First-principles data

Within DFT-PBEsol, ordered CdPbSe₀.₅S₁.₅ (C2) is found to have a volume per atom of 23.2 Å³ per atom.
Within PBE0, Ca₂F₇K₃ (I4/mmm) is found to have a calculated energy gap of 8.88 eV.